Simulation summary

| Formula | Symmetry | Case | Functional | Remark | Result |
|---|---|---|---|---|---|
| Mg2Cu3O5 | Imm2 | - | SevenNet-0 (machine-learned potential) | - | B0 76 GPa |
| TaNbCN | No. 156 | under biaxial strain of -0.5% in the (0001) plane | DFT (LDA) | - | electronic DOS in a window of about ±0.2 eV centered on the Fermi energy 0.395 states/eV per atom; average band velocity magnitude at EF 4.548 10⁵ m/s |
| GeBi2Sb2Se7 | No. 156 | under biaxial strain of +1% in the (0001) plane | rVV10 | - | average volume per atom 28 Å^3/atom |
| CdZnTe2 | No. 115 | under biaxial strain of -1.2% in the (110) plane | PBE+D3(BJ) | - | average volume per atom 31 Å^3/atom |
| SnWO5 | Amm2 | - | SevenNet-0 (machine-learned potential) | without LO-TO splitting | maximum zone-center phonon frequency (no LO-TO splitting) 851 cm^-1 |
| Ti2InC MAX phase | - | at 6 GPa | DFT-PBEsol | - | dilatation ΔV/V -3.856 % |
| CaBaTi2O6 | No. 99 | - | DFT-HSE06 | - | calculated lowest direct bandgap 3.747 eV |
| Ga3YN4 | P-43m | - | DFT-PBEsol | - | B0 158 GPa |
| Hf2TiVO8 | No. 8 | -1.5% uniaxial deformation along [001] | DFT-r2SCAN | doubtful | me* 3.91 m_e |
| SnSi4C5 | No. 156 | under biaxial strain of +1.5% in the (11-20) plane | MACE-MPA-0+D3(BJ) (machine-learned potential) | without LO-TO splitting | maximum zone-center phonon frequency (no LO-TO splitting) 814 cm^-1 |
| In2GaAl2P5 | No. 8 | - | PET-MAD-S 1.6 (machine-learned potential) | - | average volume per atom 22 Å^3/atom |
| Cd5S4Se | No. 160 | - | DFT-PBE | - | average volume per atom 27 Å^3/atom |
| LiZnAuSn | No. 216 | at 4.5 GPa | optB86b-vdW | - | calculated band gap 0.0 eV |
| Hg4SSe3 | No. 156 | - | Stillinger-Weber (force field) | - | average volume per atom 27 Å^3/atom |
| Ga2SeS | No. 187 | - | PBE+D3(BJ) | - | me* 0.16 m_e |
| NaCl-type magnesium selenide | - | - | DFT-r2SCAN | - | static dielectric constant ε0 17 |